{"formula": "tetragonal double perovskite Cs2AgAuCl6", "xc": "GW (G0W0 from r2SCAN)", "calculated band gap [eV]": 1.2}
{"formula": "magnesium pyrosulfate (MgS2O7)", "sg": "#2", "case": "at 300 K", "xc": "r²SCAN", "median free path (heat carriers) [nm]": 13, "median lifetime (heat carriers) [ps]": 5.1}
{"formula": "14H-silicon carbide", "sg": "#156", "case": "electron carriers", "xc": "HSE06 with spin–orbit coupling", "highest power factor over relaxation time (300 K) [×10¹⁰ W/(m K² s)]": 6.7, "highest power factor over relaxation time (600 K) [×10¹⁰ W/(m K² s)]": 21, "highest power factor over relaxation time (900 K) [×10¹⁰ W/(m K² s)]": 40}
{"formula": "Hf2Ir2Au", "sg": "#127", "xc": "r²SCAN", "field gradient Vzz (Ir) [×10²¹ V/m²]": 9.07, "field gradient's asymmetry (Ir)": 0.37}
{"formula": "Tl2CaPaSe4", "sg": "#10", "xc": "r2SCAN+rVV10", "calculated band gap [eV]": 0.7}
{"formula": "MoSeS", "sg": "P-6m2", "case": "holes", "xc": "r2SCAN with spin–orbit coupling", "remark": "The undoped crystal's own electrons and holes change the coefficient by 10 μV/K or more up to 10¹⁸ per cm³ at 600 K and up to 10¹⁹ at 900 K, and the second set's often at heavier doping and lower temperature too. Those values hang on the gap, and on giving electrons and holes the same relaxation time. r2SCAN usually makes a gap too narrow. HSE06 gives these bands a gap of 0.97 eV", "Seebeck coefficient at 900 K (doping 1e+18 per cm³) [μV/K]": 8}
{"formula": "ordered W0.25Mo0.75S2", "sg": "#187", "case": "p-type carriers", "xc": "r2SCAN with spin–orbit coupling", "remark": "The undoped crystal's own electrons and holes change the coefficient by 10 μV/K or more up to 10¹⁸ per cm³ at 900 K, and the second set's often at heavier doping and lower temperature too. Those values hang on the gap, and on giving electrons and holes the same relaxation time. r2SCAN usually makes a gap too narrow", "highest power factor over relaxation time (300 K) [×10¹⁰ W/(m K² s)]": 3.3, "highest power factor over relaxation time (600 K) [×10¹⁰ W/(m K² s)]": 10, "highest power factor over relaxation time (900 K) [×10¹⁰ W/(m K² s)]": 19}
{"formula": "HgIn2SnBr4", "sg": "C2/m", "xc": "r2SCAN+rVV10", "field gradient Vzz (Hg) [×10²¹ V/m²]": 7.02, "field gradient's asymmetry (Hg)": 0.65, "quadrupole coupling size (Hg) [MHz]": 65.7, "highest NQR line (Hg) [MHz]": 35.1}